First-principles data

Formula & System & Theory & Remark & Quadrupole coupling C_Q of ⁶⁷Zn [MHz] \\
\hline
amorphous InGaZnO$_{4}$ quenched at 270 K/ps & Zn atom (bonded to 4 O; 3.97 Å from the defect) at interstitial H (charge -1; as a hydroxyl; nearest metals Zn at 2.5 Å, Ga at 2.8 Å, In at 2.9 Å, Zn at 3.0 Å and Ga at 3.1 Å) & HSE06 on r2SCAN geometries & such values missed their lab check; a learned potential made the glass; metals trap two of the electrons, and in HSE06 such forms are almost never as stable as charge +1; includes a lasting rearrangement of the glass & 20.7 \\